First-principles data

At the HSE06+D3(BJ) level, Nb3S4 (P-3m1) shows a computed energy gap of 0.00 eV. Measurements on Nb3S4 (P63/m) find a band gap of 0 eV (a metal, no gap). According to HSE06, the (110) surface of PbPo (Fm-3m) (11.6 Å film) has a computed energy gap of 0.39 eV. At the HSEsol level, Ga replacing Co (next to 4 Co, 4 Pd and 4 Pt) in Co4Pt3Pd (P4/mmm) (doped with 25% gallium) shows a density of states within about 0.4 eV of the Fermi energy of 0.279 states/eV per atom, a spin polarization near E_F of -29.20 %, a total spin magnetic moment of the cell of 7.825 μ_B and a maximum site-projected spin moment of 2.445 μ_B. At the r2SCAN+D3(BJ)-ATM level, a neutral missing I atom (3-fold site) in Zn3PBrI2 (Pm) (28-site supercell) shows a total spin magnetic moment of the cell of 1 μ_B and a maximum site-projected spin moment of 0.090 μ_B.